According to RPBE//rev-vdW-DF2, Mo(OH)_ads → MoO_ads + H_ads on silicon-terminated tetragonal MoSi2(112) (remark: this method puts whole depositions too far uphill) has a ΔE_rxn (species adsorbed separately) of -0.23 eV.